First-principles data

PET-MAD-S 1.6 (machine-learned potential) gives Tl2PbBr4 [C2/m] a ΔEf of -1.14 eV atom⁻¹.
r²SCAN predicts that Mg3PbH2 [Cmcm] has a ΔEf of -0.16 eV atom⁻¹.
r2SCAN+D3(BJ) predicts that Pt3TeSSe4 [P3m1] has a ΔEf of -0.42 eV atom⁻¹.
LDA gives In2Se5 [Cc] (remark: doubtful: it includes the strain energy of another functional's geometry) a ΔEf of -0.31 eV atom⁻¹.